Simulation summary

| Crystal | Case | Method | Remark | Result |
|---|---|---|---|---|
| bare Ta(110) | Si atom (in C6H14NSi; bonded to N, and to 4 Ta of the surface) of reacted SiH3(NiPr2) (split into C6H14NSi (on Ta) and 3 × H (on Ta)), coverage 0.81 per nm² | r2SCAN ΔSCF on r2SCAN+rVV10 geometries | not checked against measurements; other products may be lower | Si 2p3/2 CLS (reference: Si bonded to 3 H and N in SiH3(NiPr2) gas, WF of the adsorbate-free surface added) -3.04 eV; initial-state part of the Si 2p3/2 shift (relative to Si bonded to 3 H and N in gaseous SiH3(NiPr2), after adding the adsorbate-free surface's work function) 0.57 eV; final-state (screening) part of the Si 2p3/2 shift (relative to Si bonded to 3 H and N in gaseous SiH3(NiPr2), after adding the adsorbate-free surface's work function) -3.61 eV |
| AlN | beryllium on the aluminum site paired with magnesium on the aluminum site, charge -1, spin 1/2, about Cs symmetry, nucleus: N with 4 Al at 1.88 to 1.90 Å, 2.92 Å from the atom with the most spin, mean of 2 alike | HSE06 | - | isotropic ¹⁴N hfcc 1.56 MHz; ¹⁴N anisotropic hyperfine constant b (A∥ = a + 2b) 1.81 MHz; net unpaired spin inside the atomic Voronoi polyhedron 0.030 electrons; local s-channel spin population (PAW-sphere projection) 0.001 electrons; p-projected spin magnetization within the atom's PAW sphere 0.022 electrons |
| six-coordinate site of α-AlF3(01-12) | reaction Al(C2H5)2* + F* → Al vacancy + AlF(C2H5)2(g) at a top Al atom (originally bonded to 6 F), 1.92 nm² cell | RPBE//r2SCAN+rVV10 | not checked against measurements; a state may be metastable | E_des of the etch product 1.32 eV |
| GaP | magnesium on the gallium site paired with a gallium vacancy defect, in its lowest form at each charge | DD-r2SCAN | the pair may not be bound; not checked against measurements | (−3/−2) charge transition level above the VBM 1.29 eV; dε(-2/-3)/dP, referenced to the VBM 45 meV/GPa; linear pressure coefficient of E_CBM − ε(-2/-3) -63 meV/GPa |
| O interstitial near the interface between Al2O3 and As-terminated In0.5Ga0.5As(001) | 5.2 Å into the amorphous Al2O3 from interface 2, the lower As-terminated (001) face of In0.5Ga0.5As against Al2O3, bonded to 3 Al at charge -2 | TASK | one site in one model; shallow levels aren't counted | thermodynamically stable charge state for all Fermi levels in the In0.5Ga0.5As gap -2 e |
| monoclinic Ga2O3 | aluminum on the gallium site paired with beryllium on the gallium site, charge 0, spin 1/2, on the Ga site with 4 O at a mean 1.84 Å and the Ga site with 6 O at a mean 2.00 Å, about C1 symmetry, nucleus: Al with 6 O at 1.88 to 2.00 Å, part of the defect, 4.68 Å from the atom with the most spin | HSE06 | the isotropic part lacks core polarization | isotropic hyperfine parameter a for ²⁷Al -0.03 MHz; axial part b of the aluminum-27 hyperfine interaction (A∥ = A_iso + 2b) 0.19 MHz |
| clean W(110) surface | Cl atom (bonded to Ti, and to W of the surface; one of 4 alike) of intact adsorbed TiCl4, coverage 0.88 per nm² | RPBE ΔSCF on r2SCAN+rVV10 geometries | its lab check passed, but had no case like this; at best metastable, as a reacted form is lower | Cl 2p3/2 BE (vs. E_F, one-point calibration to experiment) 198.82 eV |
| a-In–Ga–Zn–O with cation ratio In:Ga:Zn = 2:1:3 | O atom (neighbours Ga at 1.82 Å (which has 4 O), Zn at 1.99 Å (4 O), Zn at 2.04 Å (5 O), Zn at 2.23 Å (5 O)), defect-free, quenched sample 5 | LAK ΔSCF on r2SCAN geometries | not checked against measurements; a learned potential made the glass | O 1s BE shift vs. mean O BE of the defect-free film 0.28 eV |